Computed values

Within r2SCAN meta-GGA, Te on O's site in monoclinic HfO2 [P21/c] (on the O site with 3 Hf neighbours at a mean 2.08 Å, net spin 0 μB at charge +2 and 1 μB at charge +1) (remark: it has rearranged away from the named sites; one charge is never the lowest (negative U); such energies were too low in their lab check) is found to have a vertical emission energy for recombination of a conduction band electron with the defect in charge state +2 of 0.67 eV and a vertical photoionisation energy for electron release from charge state +1 of 3.78 eV.
Within HSE06-D3//r²SCAN+rVV10, SiMe3(NMe2) adsorbed on amorphous SiO2 with 4.1 OH per nm² (coverage 0.69 per nm², intact) (remark: the same calculation in r2SCAN+rVV10 missed its lab check; one small patch, and a learned potential made the glass; the surface is metastable, as it has a lower form) is found to have an E_ad (negative values indicate attraction to the surface) of -1.16 eV.
Si occupying Al sites at a symmetric tilt boundary in CsCl-type RuAl (Σ = 5, boundary plane (210), tilt axis [001]) (2.51 solute atoms per nm²) was studied in LAK + Landauer transport (remark: the same calculation in r2SCAN missed its lab check on pure metals' clean boundaries; may not be converged), where its Δγ_GB (specific resistance change from the clean GB) equals 0.29 fΩ m², its Sharvin-corrected specific resistance equals 2.24 fΩ m², its average reflection probability R equals 74.9 % and its area-normalized Landauer conductance equals 0.3345 ×10¹⁵ S/m².
the reaction Ru(Me-amd)2(CO)2* + H* → Ru(Me-amd)(CO)2* + HMe-amd* on Ru(0001) precovered with 5.0 H per nm² (1.59 nm² cell, HMe-amd: N,N'-dimethylacetamidine, Me-amd: N,N'-dimethylacetamidinate) was studied in harmonic transition-state theory on r²SCAN+rVV10//rev-vdW-DF2 (remark: the same calculation in rev-vdW-DF2 missed its lab check on clean surfaces' barriers; the saddle has no imaginary mode on a rigid slab; the search may have missed a lower arrangement of the layer; the barrier may be too low, as DFT didn't follow the whole path; DFT didn't follow the whole path; may be too fast, as any rise to the separated fragments isn't counted), where its log10(k_f/s⁻¹) at 200 °C, per site at unit coverages equals 4.8, its log10(k_f/s⁻¹) at 300 °C, per site at unit coverages equals 6.3 and its log10(k_f/s⁻¹) at 400 °C, per site at unit coverages equals 7.4.
Within B3LYP-D4/C-PCM with no outer waters, the aqueous species In(NCS)(H2O)5²⁺ (octahedral, singlet, ligand bound by 1 N; ligand, in any protonation state: thiocyanate) is found to have a maximum harmonic vibrational wavenumber of 3796 1/cm.
An O atom (bonded to 3 In at 2.04 to 2.08 Å) in amorphous In-Ga-Zn oxide (In:Ga:Zn = 2:2:1) (defect-free, quenched sample 3) was studied in r²SCAN with semicore states (remark: such values missed their lab check; a learned potential made the glass), where its ¹⁷O quadrupole coupling constant (C_Q) equals 4.82 MHz.
Antisite Al on the Lu sublattice (Al_Lu) in LuAl2 [Fd-3m] was studied in RPBE + dilute-defect thermodynamics (remark: not checked against measurements), where its low-T effective defect formation energy, E_f^eff, for the on-stoichiometry crystal equals 1.47 eV.
Within r²SCAN-D4//ωB97X-D3(BJ), the gas-phase dissociative ionization e⁻ + PbF3 → PbF2⁺ + F + 2 e⁻ (remark: not checked against measurements) is found to have a thermochemical threshold at 0 K of 12.91 eV.
A Pd substitutional on Zr (Pd_Zr) in monoclinic zirconia (in its lowest form at each charge) was studied in r2SCAN meta-GGA (remark: not checked against measurements), where its lowest eigenvalue of the elastic dipole tensor in charge state -2, with the Fermi level at the VBM (positive for lattice expansion) equals -1.0 eV, its intermediate principal value of the force dipole tensor (elastic dipole, positive for dilation of the crystal) in the -2 charge state, E_F at the valence band top equals 7.4 eV and its P_1 in the -2 charge state for E_F = E_v (elastic dipole principal values ordered P_1 ≥ P_2 ≥ P_3, positive for dilatation of the crystal) equals 11.6 eV.
interstitial H in a non-crystalline In-Ga-Zn mixed oxide (In:Ga:Zn = 1:2:1 by moles of metal) (mean over samples, Fermi level at the conduction band minimum, against ½H2) was studied in HISS (remark: a learned potential made the glass; not checked against measurements), where its formation energy of the energetically most favourable site, charge +1 equals -0.54 eV and its defect formation energy at the lowest-energy site (q = -1, only the hydride counted for q = -1) equals 0.02 eV.
Within r²SCAN+rVV10, AlN, layered hexagonal, buckling suppressed by constraint, B dopant on 4.17% of cation sites (clamped to the wurtzite phase's (0001) plane at 0% biaxial strain, one quasi-random Al46B2N48 cell) (remark: not checked against measurements) is found to have an a-axis lattice parameter of 3.082 angstrom and a cell length c of 4.484 angstrom.
the gas-phase dissociation mmp → CH3OCH2C(CH3)2 + O (parent molecule: 1-methoxy-2-methyl-2-propoxyl radical) was studied in ωB97M-V//ωB97X-D3(BJ) (remark: not checked against measurements), where its dissociation energy at 0 K equals 4.02 eV.
Within transition-state theory on r²SCAN+rVV10 (no better than guessing on published processes), the initial uptake of bis(ethylcyclopentadienyl)ruthenium after the inhibitor butylphosphonic acid (100 Pa; a layer with a one-molecule gap in each cell wherever it stays, which leaves SiOCH with none) on TiN(111), with a full layer of O in the places of the next N, and H on one O in three versus methylated amorphous SiO2 (a model of SiOCH), with 2.8 Si-CH3 and 1.4 OH per nm² (precursor at 10 Pa) (remark: this method missed its lab check on sticking probabilities; first steps on ideal surfaces, not a film's selectivity; one patch of a glass that a learned potential made; the limits are for a further step that takes 1 s or no time; the slab may have a lower form; this approach missed its lab check on selectivity; uptake on SiOCH may be too high; uptake on oxidised TiN is rough) is found to have a lower limit of log10 of the uptake rate on oxidised TiN over that on SiOCH at 150 °C of 2.2 and an upper limit of lg(R_TiN,ox/R_SiOCH) at T = 150 °C of 22.8.
EtSH adsorbed on Si(100)-(2×1), with one H on each dimer atom (coverage 0.85 per nm², intact) was studied in rev-vdW-DF2//r²SCAN+rVV10 (remark: not checked against measurements), where its E_ad (negative values indicate attraction to the surface) equals -0.28 eV.
Within CCSD(T)//ωB97X-D3(BJ), the gas-phase dissociative ionization e⁻ + Ga(OH)3 → Ga(OH)2 + OH⁺ + 2 e⁻ (remark: not checked against measurements) is found to have a thermochemical threshold at 0 K of 17.38 eV.
Within LC-ωPBE-D3(BJ)/SMD//B3LYP-D4, the aqueous cleavage of the Si-N bond of Si(NH2)2(OH)-N(SiH3)2 (a cluster model of silicon nitride) by HF with H3O⁺ (3 further explicit waters, etchant at 1 mol/L, its parts already together, associative path) (remark: this method missed its lab check) is found to have a G_rel of the 3rd intermediate (adduct, T = 25 °C, zero at isolated reactants) of -101.4 kJ/mol, a Gibbs free energy of the fourth intermediate (adduct) relative to the separated reactants at 25 °C of -91.6 kJ/mol, a free energy ΔG of the fifth activated complex (2 hydrogen transfers) relative to the separate reactants at 25 °C of -60.9 kJ/mol, a Gibbs free energy of the fifth intermediate (adduct) relative to the separated reactants at 25 °C of -105.3 kJ/mol, a free energy of the sixth transition state (Si-N bond breaking) relative to the isolated reactants at 25 °C of -82.4 kJ/mol and a product-complex free energy at 25 °C, referenced to the free reactants of -136.5 kJ/mol.